Relaxed structures from a DFT study of S on Sb's site at the Sb core of the 30° Shockley partial in GaSb (F-43m)

They can include metastable forms and reference structures, such as a clean host or a free molecule. Learned potentials proposed many of the starting structures, and made any amorphous part.

The defect in the dipole's cell (Ga288SSb287, charge +1), relaxed in r2SCAN:
576
Lattice="23.1983 -21.2788 1.0439 21.9976 21.2788 -0.9209 0 0 17.3492" pbc="T T T"
Sb 13.52 10.175 -0.39
Ga 16.042 11.049 -0.252
Ga 31.079 11.097 -0.32
Sb 18.594 6.629 -0.202
Sb 26.13 6.632 -0.168
Ga 21.105 7.507 -0.169
Ga 28.626 7.519 -0.226
Sb 21.084 10.166 -0.183
Sb 28.597 10.175 -0.232
Ga 23.592 11.05 -0.179
Sb 16.071 13.715 -0.221
Ga 26.104 14.602 -0.173
Ga 18.65 3.972 -0.131
Ga 26.2 3.976 -0.108
Sb 23.602 13.709 -0.14
Ga 18.592 14.593 -0.15
Sb 18.663 17.254 -0.056
Sb 26.145 17.257 -0.087
Ga 21.184 18.152 -0.033
Sb 13.84 -0.475 0.142
Ga 23.821 0.432 0.05
Ga 14.006 -3.121 0.29
Ga 29.068 -3.098 0.265
Sb 31.696 -7.509 0.435
Sb 34.229 -3.881 0.435
Ga 11.575 -6.666 0.459
Ga 34.213 -6.569 0.536
Sb 11.544 -4.025 0.495
Sb 9.082 -7.545 0.637
Ga 6.636 -3.104 0.788
Ga 36.774 -3.04 0.93
Sb 6.814 -0.45 0.988
Ga 4.335 0.448 1.007
Sb 44.598 -0.46 1.187
Ga 42.122 0.446 1.256
Sb 4.596 3.099 1.305
Sb 36.938 -0.395 1.417
Ga 7.168 3.913 1.379
Sb 7.205 6.597 1.477
Ga 37.319 4.06 1.624
Sb 37.357 6.7 1.661
Ga 9.727 7.485 1.693
Sb 34.835 3.219 1.828
Ga 32.362 7.58 1.796
Sb 32.34 10.221 1.819
Ga 12.258 11.089 1.752
Sb 10.192 -0.595 1.916
Sb 12.352 3.017 1.856
Sb 14.806 6.628 1.865
Sb 29.888 6.644 1.933
Sb 17.31 10.173 1.931
Ga 27.339 11.046 1.946
Ga 14.844 3.964 1.956
Ga 29.949 3.986 2.004
Sb 22.367 6.623 2.009
Ga 17.321 7.511 1.954
Ga 24.869 7.505 2
Sb 24.841 10.161 1.987
Ga 19.824 11.051 1.983
Sb 19.844 13.713 2.022
Sb 27.335 13.698 1.981
Ga 22.354 14.599 2.037
Sb 32.522 -0.437 2.13
Sb 19.926 3.089 2.061
Sb 27.462 3.091 2.064
Ga 22.431 3.966 2.073
Sb 22.413 17.259 2.132
Ga 24.922 18.161 2.105
Sb 25.128 -0.454 2.207
Sb 17.543 -0.447 2.245
Ga 20.044 0.435 2.219
Ga 27.621 0.435 2.167
Ga 22.775 -17.27 2.35
Ga 12.557 0.379 2.314
Sb 20.27 -18.167 2.386
Sb 22.843 -14.613 2.436
Ga 25.356 -13.73 2.446
Ga 22.834 -6.642 2.44
Sb 22.769 -3.986 2.366
Ga 17.731 -3.098 2.384
Ga 25.274 -3.109 2.373
Ga 17.853 -13.705 2.497
Sb 17.856 -11.055 2.52
Sb 25.378 -11.07 2.477
Ga 20.356 -10.176 2.475
Ga 27.895 -10.196 2.524
Sb 20.331 -7.521 2.453
Sb 27.884 -7.534 2.495
Ga 15.303 -6.644 2.526
Sb 15.249 -3.992 2.468
Sb 30.356 -3.982 2.477
Ga 32.865 -3.055 2.531
Ga 12.836 -10.164 2.638
Sb 12.804 -7.511 2.645
Ga 30.399 -6.644 2.577
Sb 32.946 -11.11 2.686
Sb 35.478 -7.507 2.739
Ga 10.305 -3.081 2.68
Ga 34.811 0.707 2.667
Ga 7.829 -6.693 2.831
Sb 7.856 -4.058 2.903
Ga 38.009 -6.659 2.98
Sb 38.067 -3.995 3.073
Ga 40.614 -3.129 3.163
Sb 3.1 -0.449 3.189
Ga 8.187 0.421 3.219
Ga 0.615 0.45 3.274
Sb 40.889 -0.473 3.407
Ga 38.42 0.395 3.517
Sb 8.421 3.066 3.591
Sb 38.542 3.087 3.737
Ga 36.109 7.582 3.839
Ga 10.984 3.885 3.931
Sb 10.997 6.574 3.9
Ga 33.629 4.176 3.986
Sb 33.591 6.785 3.977
Ga 13.513 7.5 4.006
Sb 13.518 10.179 3.951
Ga 31.093 11.061 4.019
Sb 18.593 6.627 4.138
Ga 28.632 7.52 4.108
Sb 28.597 10.172 4.104
Ga 16.039 11.059 4.087
Sb 16.061 13.727 4.121
Sb 16.143 3.083 4.16
Sb 31.21 3.095 4.157
Ga 18.654 3.968 4.214
Ga 26.199 3.968 4.227
Sb 26.137 6.626 4.165
Ga 21.103 7.505 4.171
Sb 21.083 10.165 4.154
Ga 23.589 11.047 4.159
Sb 23.6 13.707 4.197
Ga 18.584 14.597 4.193
Ga 26.103 14.595 4.165
Ga 31.279 0.411 4.308
Sb 23.706 3.086 4.251
Sb 18.644 17.258 4.295
Sb 26.15 17.254 4.252
Ga 21.163 18.154 4.31
Sb 28.808 -0.455 4.389
Sb 21.366 -0.45 4.375
Ga 16.278 0.433 4.421
Ga 23.859 0.431 4.362
Sb 24.015 -18.164 4.512
Ga 26.542 -17.271 4.521
Sb 19.009 -3.987 4.548
Ga 21.502 -3.103 4.522
Sb 13.784 -0.476 4.535
Ga 19.025 -17.272 4.57
Sb 19.09 -14.613 4.648
Sb 26.61 -14.613 4.616
Ga 21.591 -13.726 4.611
Sb 21.607 -11.067 4.641
Ga 24.114 -10.187 4.64
Sb 24.095 -7.528 4.618
Ga 26.607 -6.655 4.647
Ga 19.072 -6.642 4.62
Sb 26.547 -3.997 4.564
Ga 13.996 -3.12 4.646
Ga 29.054 -3.102 4.608
Ga 29.141 -13.75 4.674
Sb 29.168 -11.079 4.702
Ga 16.604 -10.176 4.696
Sb 16.577 -7.527 4.677
Sb 14.109 -11.057 4.774
Ga 31.689 -10.186 4.827
Sb 31.702 -7.506 4.77
Ga 11.548 -6.635 4.839
Sb 34.248 -3.882 4.768
Ga 34.222 -6.57 4.869
Sb 11.509 -3.976 4.857
Sb 9.075 -7.572 4.976
Ga 6.658 -3.144 5.107
Ga 36.817 -3.082 5.246
Ga 34.897 0.702 5.181
Sb 6.838 -0.479 5.304
Ga 4.371 0.459 5.37
Sb 44.531 -0.456 5.546
Ga 42.046 0.447 5.635
Sb 4.593 3.116 5.646
Sb 37.181 -0.463 5.7
Ga 7.135 4.001 5.723
Sb 7.191 6.657 5.825
Ga 37.344 4.069 5.914
Sb 37.363 6.708 5.987
Ga 9.727 7.5 6.028
Sb 34.875 3.202 6.078
Ga 12.258 11.098 6.091
Sb 12.313 3.021 6.189
Sb 14.795 6.614 6.204
Ga 32.355 7.576 6.183
Sb 32.341 10.211 6.182
Ga 14.837 3.945 6.292
Ga 29.938 3.985 6.304
Sb 22.373 6.624 6.345
Sb 29.879 6.641 6.273
Ga 17.314 7.502 6.291
Ga 24.874 7.502 6.333
Sb 17.305 10.166 6.265
Sb 24.839 10.157 6.324
Ga 19.821 11.043 6.32
Ga 27.338 11.035 6.285
Sb 27.326 13.686 6.323
Sb 32.744 -0.38 6.413
Sb 19.943 3.089 6.398
Sb 27.454 3.088 6.404
Ga 22.443 3.968 6.411
Sb 19.842 13.704 6.357
Ga 22.351 14.593 6.372
Ga 24.912 18.156 6.434
Sb 17.643 -0.457 6.548
Ga 20.121 0.437 6.533
Ga 27.569 0.432 6.545
Sb 22.407 17.252 6.462
Sb 25.088 -0.459 6.567
Sb 20.255 -18.165 6.728
Ga 22.764 -17.267 6.689
Sb 22.767 -3.989 6.705
Ga 17.757 -3.11 6.713
Ga 25.27 -3.113 6.712
Ga 12.559 0.411 6.748
Sb 22.838 -14.61 6.774
Ga 17.86 -13.704 6.828
Ga 25.351 -13.723 6.783
Sb 25.378 -11.063 6.813
Ga 20.357 -10.177 6.813
Sb 20.329 -7.522 6.793
Sb 27.894 -7.524 6.83
Ga 22.832 -6.646 6.78
Sb 15.278 -4.016 6.789
Sb 30.379 -3.959 6.808
Sb 17.858 -11.055 6.857
Ga 27.899 -10.19 6.86
Sb 12.84 -7.583 6.945
Ga 15.323 -6.666 6.855
Ga 30.412 -6.627 6.91
Ga 32.894 -3.017 6.852
Sb 32.946 -11.099 7.025
Ga 12.852 -10.22 6.959
Sb 35.474 -7.501 7.082
Ga 10.309 -3.254 7.131
Ga 7.821 -6.72 7.167
Ga 38.003 -6.652 7.332
Sb 7.818 -4.083 7.26
Sb 38.047 -3.986 7.441
Ga 40.589 -3.113 7.514
Sb 3.077 -0.452 7.505
Ga 7.922 0.476 7.545
Ga 0.612 0.458 7.584
Sb 10.282 -0.665 7.755
Sb 40.775 -0.449 7.8
Ga 38.283 0.487 7.95
Sb 8.39 3.089 7.907
Sb 38.512 3.149 8.087
Sb 10.984 6.577 8.239
Ga 36.113 7.564 8.182
Ga 10.977 3.889 8.279
Ga 33.643 4.011 8.301
Sb 33.626 6.667 8.307
Ga 13.507 7.497 8.343
Sb 13.516 10.177 8.287
Sb 28.592 10.158 8.443
Ga 16.04 11.049 8.424
Ga 31.077 11.067 8.358
Sb 16.165 3.083 8.492
Sb 31.175 3.12 8.484
Ga 18.666 3.978 8.546
Sb 18.601 6.634 8.474
Sb 26.127 6.624 8.506
Ga 21.11 7.509 8.507
Ga 28.623 7.505 8.45
Sb 21.083 10.167 8.493
Ga 23.589 11.046 8.497
Sb 16.069 13.716 8.455
Sb 23.592 13.704 8.536
Ga 18.59 14.593 8.526
Ga 26.092 14.59 8.504
Ga 31.402 0.476 8.555
Sb 23.706 3.083 8.594
Ga 26.2 3.97 8.568
Sb 26.121 17.246 8.588
Sb 18.656 17.254 8.62
Ga 21.176 18.153 8.645
Sb 21.344 -0.453 8.74
Sb 28.906 -0.447 8.687
Ga 16.455 0.444 8.719
Ga 23.832 0.428 8.723
Sb 24.009 -18.159 8.847
Sb 14.012 -0.486 8.805
Ga 19.022 -17.267 8.916
Ga 26.53 -17.261 8.858
Sb 19.012 -3.992 8.891
Sb 26.556 -3.991 8.9
Ga 21.503 -3.107 8.863
Ga 29.067 -3.099 8.939
Sb 19.085 -14.609 8.989
Sb 26.605 -14.605 8.954
Ga 21.589 -13.725 8.952
Ga 29.13 -13.729 9.029
Sb 21.609 -11.066 8.979
Sb 29.162 -11.064 9.049
Ga 16.6 -10.19 9.037
Ga 24.117 -10.185 8.98
Sb 16.575 -7.54 9.021
Sb 24.101 -7.526 8.956
Ga 26.615 -6.652 8.984
Ga 19.069 -6.648 8.962
Ga 14.039 -3.148 8.964
Sb 14.1 -11.068 9.127
Sb 31.696 -7.504 9.111
Sb 34.229 -3.878 9.11
Ga 31.687 -10.182 9.167
Ga 11.612 -6.824 9.161
Ga 34.214 -6.566 9.212
Sb 11.627 -4.213 9.17
Sb 9.08 -7.582 9.309
Ga 6.611 -3.131 9.446
Ga 36.775 -3.038 9.604
Sb 6.651 -0.458 9.649
Ga 4.216 0.478 9.733
Sb 44.588 -0.459 9.875
Ga 42.115 0.447 9.937
Sb 4.568 3.12 9.987
Sb 36.941 -0.392 10.089
Ga 7.125 3.983 10.069
Sb 7.184 6.644 10.167
Ga 37.32 4.06 10.3
Sb 37.357 6.699 10.34
Ga 9.72 7.493 10.373
Ga 12.257 11.091 10.429
Sb 12.357 3.039 10.509
Sb 34.834 3.219 10.504
Sb 14.808 6.63 10.536
Ga 32.362 7.57 10.475
Sb 32.342 10.209 10.5
Ga 14.862 3.968 10.621
Sb 29.887 6.638 10.61
Ga 17.324 7.512 10.627
Sb 17.309 10.173 10.606
Ga 27.34 11.04 10.619
Sb 10.365 -0.678 10.688
Sb 19.938 3.089 10.738
Sb 27.462 3.089 10.74
Ga 22.439 3.969 10.75
Ga 29.948 3.981 10.681
Sb 22.37 6.625 10.685
Ga 24.872 7.504 10.676
Sb 24.841 10.16 10.663
Ga 19.824 11.051 10.659
Sb 19.841 13.712 10.699
Sb 27.335 13.692 10.653
Ga 22.351 14.596 10.715
Sb 32.521 -0.437 10.805
Ga 27.62 0.433 10.844
Sb 22.404 17.256 10.808
Ga 24.909 18.156 10.781
Sb 17.617 -0.455 10.942
Sb 25.127 -0.456 10.887
Ga 12.737 0.428 10.919
Ga 20.099 0.438 10.906
Ga 22.77 -17.266 11.031
Sb 22.772 -3.988 11.044
Ga 25.276 -3.111 11.049
Sb 20.265 -18.165 11.064
Sb 22.839 -14.61 11.115
Ga 25.352 -13.727 11.128
Sb 20.334 -7.524 11.131
Ga 22.836 -6.644 11.117
Sb 15.287 -4.018 11.132
Ga 17.763 -3.109 11.057
Ga 17.854 -13.708 11.174
Sb 17.858 -11.058 11.199
Sb 25.375 -11.068 11.156
Ga 20.358 -10.179 11.151
Ga 27.893 -10.195 11.21
Sb 27.882 -7.533 11.175
Ga 15.323 -6.669 11.198
Sb 30.354 -3.981 11.153
Ga 32.864 -3.055 11.206
Ga 12.854 -10.222 11.329
Sb 12.843 -7.584 11.348
Ga 30.397 -6.642 11.254
Ga 10.347 -3.266 11.278
Ga 34.812 0.706 11.341
Sb 32.944 -11.103 11.364
Sb 35.477 -7.506 11.415
Ga 7.831 -6.709 11.495
Sb 7.847 -4.071 11.557
Ga 38.008 -6.658 11.656
Sb 38.065 -3.994 11.749
Ga 8.114 0.424 11.714
Ga 40.611 -3.129 11.841
Sb 3.063 -0.456 11.911
Ga 0.588 0.453 11.975
Sb 40.885 -0.474 12.088
Ga 38.418 0.395 12.196
Sb 8.433 3.047 12.215
Sb 38.541 3.087 12.415
Ga 36.113 7.572 12.528
Ga 10.993 3.867 12.606
Sb 10.994 6.561 12.571
Sb 13.516 10.171 12.625
Ga 33.629 4.175 12.664
Sb 33.592 6.783 12.657
Ga 13.51 7.489 12.68
Ga 31.095 11.069 12.694
Sb 16.148 3.082 12.83
Sb 31.21 3.094 12.834
Sb 18.595 6.627 12.812
Sb 26.139 6.629 12.842
Ga 21.105 7.507 12.846
Ga 28.634 7.524 12.785
Sb 21.085 10.166 12.83
Sb 28.6 10.177 12.779
Ga 16.036 11.053 12.763
Ga 23.592 11.05 12.835
Sb 16.059 13.723 12.797
Ga 26.111 14.598 12.838
Sb 23.709 3.087 12.93
Ga 18.658 3.971 12.887
Ga 26.201 3.971 12.904
Sb 23.607 13.709 12.872
Ga 18.582 14.593 12.871
Sb 26.159 17.254 12.915
Ga 23.868 0.433 13.048
Ga 31.279 0.411 12.985
Sb 18.642 17.254 12.972
Ga 21.162 18.151 12.99
Sb 28.807 -0.455 13.066
Sb 21.378 -0.449 13.074
Ga 16.311 0.437 13.081
Sb 24.009 -18.162 13.195
Ga 19.023 -17.271 13.249
Ga 26.537 -17.268 13.214
Sb 19.016 -3.99 13.233
Sb 26.546 -3.996 13.244
Ga 21.508 -3.104 13.202
Sb 13.824 -0.486 13.171
Sb 19.088 -14.613 13.327
Sb 26.606 -14.611 13.301
Ga 21.589 -13.725 13.29
Sb 21.605 -11.066 13.32
Ga 24.113 -10.186 13.32
Sb 24.094 -7.528 13.297
Ga 26.606 -6.654 13.327
Ga 19.077 -6.644 13.3
Ga 14.023 -3.133 13.283
Ga 29.054 -3.101 13.285
Ga 29.138 -13.753 13.384
Sb 29.167 -11.081 13.393
Ga 16.607 -10.177 13.377
Sb 16.583 -7.528 13.363
Sb 31.7 -7.507 13.447
Sb 34.247 -3.883 13.443
Sb 14.116 -11.071 13.476
Ga 31.688 -10.186 13.507
Ga 11.564 -6.66 13.503
Ga 34.22 -6.57 13.545
Sb 11.546 -4.001 13.498
Sb 9.081 -7.561 13.648
Ga 6.663 -3.13 13.76
Ga 36.815 -3.083 13.922
Sb 6.938 -0.483 13.939
Ga 34.895 0.701 13.856
Ga 4.441 0.441 14.039
Sb 44.517 -0.46 14.24
Ga 42.036 0.448 14.321
Sb 4.616 3.099 14.321
Sb 37.178 -0.465 14.377
Ga 7.184 3.912 14.42
Sb 7.21 6.595 14.508
Ga 37.344 4.065 14.595
Sb 37.366 6.703 14.673
Ga 9.731 7.484 14.705
Sb 34.875 3.2 14.754
Ga 12.256 11.091 14.766
Sb 12.282 2.954 14.858
Sb 14.78 6.583 14.875
Sb 29.881 6.646 14.949
Ga 32.356 7.585 14.859
Sb 17.3 10.153 14.94
Sb 32.341 10.223 14.859
Ga 14.811 3.903 14.963
Ga 29.94 3.989 14.98
Sb 22.377 6.631 15.02
Ga 17.301 7.485 14.963
Ga 24.88 7.515 15.008
Sb 24.853 10.174 14.999
Ga 19.817 11.037 14.994
Ga 27.354 11.067 14.958
Sb 19.843 13.699 15.031
Sb 27.359 13.726 14.995
Ga 22.354 14.591 15.047
Sb 32.744 -0.381 15.088
Sb 19.94 3.093 15.075
Sb 27.456 3.091 15.08
Ga 22.442 3.973 15.087
Sb 22.419 17.25 15.134
Ga 24.929 18.153 15.105
Sb 17.612 -0.451 15.241
Ga 20.098 0.441 15.218
Ga 27.572 0.435 15.225
S 10.295 -0.713 15.293
Sb 25.092 -0.457 15.251
Ga 12.445 0.3 15.33
Sb 20.253 -18.166 15.406
Ga 22.763 -17.267 15.371
Sb 22.766 -3.988 15.387
Ga 17.745 -3.105 15.388
Ga 25.268 -3.11 15.391
Sb 22.836 -14.61 15.454
Ga 17.859 -13.702 15.507
Ga 25.35 -13.724 15.467
Sb 17.858 -11.052 15.539
Sb 25.378 -11.064 15.492
Ga 20.357 -10.175 15.492
Ga 27.898 -10.189 15.544
Sb 20.328 -7.52 15.475
Sb 27.894 -7.524 15.509
Ga 15.317 -6.649 15.53
Ga 22.831 -6.644 15.459
Sb 15.262 -3.997 15.468
Sb 30.379 -3.96 15.484
Ga 32.893 -3.018 15.528
Ga 12.847 -10.195 15.646
Sb 12.829 -7.55 15.641
Ga 30.412 -6.628 15.587
Sb 32.946 -11.111 15.699
Ga 10.339 -3.047 15.695
Sb 35.472 -7.506 15.756
Ga 7.859 -6.649 15.839
Sb 7.863 -3.99 15.923
Ga 38.001 -6.655 16.007
Sb 38.046 -3.989 16.116
Ga 40.588 -3.117 16.191
Sb 3.117 -0.46 16.165
Ga 8.275 0.299 16.196
Ga 0.643 0.454 16.253
Sb 40.767 -0.452 16.48
Ga 38.278 0.484 16.628
Sb 8.5 2.976 16.586
Sb 38.512 3.144 16.764
Sb 11.001 6.572 16.911
Ga 36.11 7.576 16.859
Ga 11.022 3.887 16.971
Ga 33.644 4.014 16.975
Sb 33.626 6.672 16.981
Ga 13.515 7.496 17.017
Ga 31.405 0.478 17.23
Sb 16.142 3.081 17.17
Sb 31.177 3.123 17.159
Sb 23.705 3.087 17.269
Sb 21.329 -0.449 17.418
Sb 28.911 -0.446 17.363
Ga 16.316 0.433 17.371
Sb 24.024 -18.163 17.52
Ga 26.551 -17.274 17.534
Ga 21.49 -3.103 17.54
Ga 19.02 -17.268 17.592
Sb 26.614 -14.616 17.627
Ga 21.588 -13.725 17.628
Sb 24.102 -7.525 17.632
Ga 19.06 -6.639 17.639
Sb 18.994 -3.983 17.571
Sb 26.557 -3.988 17.576
Sb 19.085 -14.609 17.665
Ga 29.146 -13.757 17.701
Sb 21.609 -11.066 17.656
Sb 29.169 -11.084 17.72
Ga 16.594 -10.175 17.713
Ga 24.117 -10.184 17.656
Sb 16.563 -7.523 17.701
Ga 26.614 -6.648 17.659
Sb 14.095 -11.052 17.808
Ga 31.688 -10.189 17.84
